Task: estimate the transition-state theory on r²SCAN+rVV10 (no better than guessing on published processes) result for the initial uptake of tetrakis(dimethylamido)zirconium with no inhibitor on Cu2O(100) with 5.6 bridging OH per nm² (a model of copper's native oxide) versus amorphous SiO2 with 4.1 OH per nm² (precursor at 10 Pa) (remark: this method missed its lab check on sticking probabilities; first steps on ideal surfaces, not a film's selectivity; one patch of a glass that a learned potential made; the slab has a lower form; this approach missed its lab check on selectivity; uptake on SiO2 may be too high; uptake on oxidised Cu may be too high).
Answer: log₁₀ of the uptake selectivity ratio, oxidized Cu over SiO2, at 150 °C 0.0, log₁₀ of the uptake selectivity ratio, oxidized Cu over SiO2, at 250 °C 0.0 and log₁₀ of the uptake selectivity ratio, oxidized Cu over SiO2, at 350 °C 0.0